First-principles data

Q: What does r2SCAN+rVV10 give for Pa-3 MgTe2(100) on Fm-3m PbTe(100)?
A: The work per unit area to separate the interface into two free surfaces is 0.335 J m⁻², the shortest interatomic distance across the interface is 3.28 Å and the dipole potential step across the interface is 0.145 eV.

Q: What does r2SCAN+rVV10 give for Fm-3m Al(110) on P63/mmc Zr2InN(10-10), fit 3?
A: The work per unit area to separate the interface into two free surfaces is 1.41 J m⁻², the shortest interatomic distance across the interface is 2.73 Å and the ΔΦ (Al relative to Zr2InN) is 0.207 eV.

Task: estimate the r2SCAN+rVV10 result for a film of HfO2(111) [Fm-3m] on ZrO2(101) [P42/nmc].
Answer: work per unit area to separate the interface into two free surfaces 3.02 J m⁻², shortest interatomic distance across the interface 2.07 Å and dipole potential step across the interface 0.176 eV

Task: estimate the r2SCAN+rVV10 result for a film of TaSi2(0001) [P6422] on Dy(0001) [P63/mmc].
Answer: work per unit area to separate the interface into two free surfaces 3.49 J m⁻², shortest interatomic distance across the interface 2.66 Å and ΔΦ (TaSi2 relative to Dy) 0.972 eV

Q: What does r2SCAN+rVV10 give for a film of ScSi(111) [Cmcm] on W(100) [Im-3m], coincidence cell 3?
A: The work per unit area to separate the interface into two free surfaces is 4.11 J m⁻², the shortest interatomic distance across the interface is 2.36 Å and the ΔΦ (ScSi relative to W) is -0.244 eV.

Task: estimate the r2SCAN+rVV10 result for a film of HgCdTe2(100) [P-4m2] [zincblende (110)] on CuRhO2(10-14) [R-3m].
Answer: shortest interatomic distance across the interface 2.15 Å

Task: estimate the r2SCAN+rVV10 result for single-layer PtS2 in contact with NbSe2.
Answer: energy per unit area to separate the interface into unrelaxed slabs 0.331 J m⁻², interfacial separation d_int 3.05 Å, work function Φ of the contact 5.80 eV and vacuum level shift on adding the 2D layer -0.0845 eV

Task: estimate the r2SCAN+rVV10 result for a film of Si(110) [Fd-3m] on Bi2Te3(0001) [R-3m], coincidence cell 2.
Answer: work per unit area to separate the interface into two free surfaces 0.720 J m⁻², shortest interatomic distance across the interface 2.60 Å and dipole potential step across the interface 0.142 eV

Task: estimate the r2SCAN+rVV10 with HSE06 band edges result for a PdTe(10-10) [P63/mmc]/AlGaAs2(100) [P-4m2] [zincblende (110)] Schottky contact, coincidence cell 3 (remark: this method failed a lab check: a barrier's change between two metals on one substrate).
Answer: n-type Schottky barrier 1.24 eV and p-type Schottky barrier 0.508 eV

Task: estimate the DFT-r2SCAN result for the Mg/a-ZrO2 interface (remark: a learned potential made the glass; this method failed a lab check: effective work function on HfO₂).
Answer: effective work function (EWF) 3.50 eV

Q: What does r2SCAN+rVV10 give for a film of GeSb2Te4(0001) [R-3m] on ZnS(110) [F-43m]?
A: The work per unit area to separate the interface into two free surfaces is 0.271 J m⁻², the shortest interatomic distance across the interface is 3.24 Å and the dipole potential step across the interface is -0.389 eV.

Q: What does r2SCAN+rVV10 with HSE06 band edges give for a ZrSe2(0001) [P-3m1]/AlGaN2(110) [Pmc21] [wurtzite (10-10)] heterostructure?
A: The valence band lineup (ZrSe2 measured from AlGaN2) is 1.01 eV and the conduction band lineup (ZrSe2 measured from AlGaN2) is -2.54 eV.

Q: What does r2SCAN+rVV10 give for a film of ZnS(100) [F-43m] on SnO(001) [P4/nmm]?
A: The work per unit area to separate the interface into two free surfaces is 0.556 J m⁻², the shortest interatomic distance across the interface is 2.87 Å and the dipole potential step across the interface is 1.03 eV.

Q: What does r2SCAN+rVV10 give for a film of Ge(111) [Fd-3m] on HfO2(100) [P42/nmc], coincidence cell 3?
A: The work per unit area to separate the interface into two free surfaces is 1.18 J m⁻², the shortest interatomic distance across the interface is 1.81 Å and the dipole potential step across the interface is 1.50 eV.

Task: estimate the r2SCAN+rVV10 result for a film of AgIn5Se8(001) [P-42m] on Ge(110) [Fd-3m], coincidence cell 2.
Answer: work per unit area to separate the interface into two free surfaces 0.802 J m⁻², shortest interatomic distance across the interface 2.39 Å and dipole potential step across the interface 0.948 eV

Q: What does r2SCAN+rVV10 with HSE06 band edges give for Fm-3m Ag(111) on Pcca BiGaO3(100) (remark: this method failed a lab check: a barrier's change between two metals on one substrate)?
A: The n-type Schottky barrier is 0.690 eV and the p-type Schottky barrier is 2.25 eV.

Q: What does r2SCAN+rVV10 with HSE06 band edges give for C2/c Ta2O5(100) on Pca21 HfO2(210)?
A: The valence band lineup (Ta2O5 measured from HfO2) is -0.300 eV and the conduction band lineup (Ta2O5 measured from HfO2) is -1.65 eV.

Q: What does r2SCAN+rVV10 give for a film of Te(10-10) [P3121] on SrSiO3(10-1) [C2/c]?
A: The work per unit area to separate the interface into two free surfaces is 0.279 J m⁻², the shortest interatomic distance across the interface is 2.48 Å and the dipole potential step across the interface is 0.0986 eV.

Q: What does HSE06 + SOC give for the In0.5625Al0.4375As0.3125P0.6875/Ga0.375In0.625As heterojunction on a (001) InP substrate?
A: The conduction band lineup (Ga0.375In0.625As measured from In0.5625Al0.4375As0.3125P0.6875) is -0.804 eV, the valence band lineup (In0.5625Al0.4375As0.3125P0.6875 measured from Ga0.375In0.625As) is -0.461 eV, the calculated energy gap of In0.5625Al0.4375As0.3125P0.6875 is 1.80 eV and the calculated energy gap of Ga0.375In0.625As is 0.536 eV.

Q: What does r2SCAN+rVV10 give for a film of Ti(10-10) [P63/mmc] on BeSiN2(010) [Pna21], coincidence cell 3?
A: The shortest interatomic distance across the interface is 2.11 Å and the dipole potential step across the interface is 0.101 eV.

Q: What does r2SCAN+rVV10 with HSE06 band edges give for a MgBe2N2(0001) [P-3m1]/Ge(111) [Fd-3m] heterostructure, coincidence cell 2?
A: The valence band lineup (MgBe2N2 measured from Ge) is -1.89 eV and the conduction band lineup (MgBe2N2 measured from Ge) is 2.86 eV.

Task: estimate the r2SCAN+rVV10 with HSE06 band edges result for a Ba3V2O8(01-12) [R-3m]/Ge(110) [Fd-3m] heterostructure.
Answer: valence band lineup (Ba3V2O8 measured from Ge) -4.31 eV and conduction band lineup (Ba3V2O8 measured from Ge) 0.360 eV

Task: estimate the r2SCAN+rVV10 result for a film of Mo2C(010) [Pbcn] on Cu(110) [Fm-3m], coincidence cell 2.
Answer: work per unit area to separate the interface into two free surfaces 3.47 J m⁻², shortest interatomic distance across the interface 1.92 Å and ΔΦ (Mo2C relative to Cu) -0.163 eV

Task: estimate the r2SCAN+rVV10 result for P6/mmm ThNi2(10-10) on Pm-3m CsPbF3(110), fit 2 (remark: this method failed a lab check: work of separation).
Answer: work per unit area to separate the interface into two free surfaces 1.58 J m⁻²